First-principles data

Within r2SCAN+D3(BJ)+SOC, CuAuAg4 (space group C2/m) is found to have a volume of 16 Å³ per atom.

Within HSE06, Zr4SnC2As (space group P-6m2, #187) is found to have a volume of 17 Å³ per atom.